compound & case & method & remark & result \\
\hline
C$_2$H$_5$ on Rh(111) with 9.9 preadsorbed F atoms per nm² & surface cell area 1.01 nm² & RPBE//rev-vdW-DF2 & the same calculation in rev-vdW-DF2 missed its lab check on clean surfaces & ΔE$_f$ [CH$_4$(g)/H$_2$(g) reference] 2.08 eV; adsorption energy difference from the bare surface (positive if weaker) 0.34 eV \\
CH$_3$C(C)(O)O adsorbed on the Ir(100) surface & - & rev-vdW-DF2 & this method missed its lab check & formation energy referenced to gas-phase CH$_4$, H$_2$O and H$_2$ 3.55 eV \\